substitutional Al on the Rh site at the Σ3 (112)[1-10] symmetric tilt grain boundary of CsCl-type RhAl, preferred site, one antisite in every 0.87 nm² by r²SCAN -> closest Al-Rh contact of the antisite atom 2.47 Å, minimum Al-Al interatomic distance measured from the antisite atom 2.65 Å, Bader charge of the Al antisite 1.18 e, Voronoi cell volume of the Al antisite atom 14.4 Å³